First-principles data

Q: What does DD-r2SCAN give for As on Ga's site in wurtzite GaN (P63mc) (net spin 1 μB at charge +1 and 0 μB at charge 0) (remark: one charge is never the lowest (negative U); from an extrapolated curve; such barriers missed their lab check, and real ones can be far lower)?
A: The ΔEb for hole capture, q = 0 (classical, from potential energy curves along the configuration coordinate) is 0.69 eV.